Calculated properties

[HSE06] zinc silicon nitride (ZnSiN2) [#26]: assured conduction-band density of states effective mass at the HSE06 level = 0.34 m₀, smallest vertical energy difference, up to 5 eV, between the electron band and the next band near the conduction band edge in HSE06 = 1.98 eV
[HSE06] Zn4Be6Ge3Si7N20 [#4]: assured conduction-band density of states effective mass at the HSE06 level = 0.63 m₀, smallest vertical energy difference, up to 5 eV, between the electron band and the next band near the conduction band edge in HSE06 = 0.40 eV